DFT results

Calculations on CsAu (space group P63/mmc) with r2SCAN+rVV10, from the optical spectrum yield a free-carrier plasma energy of 2.36 eV.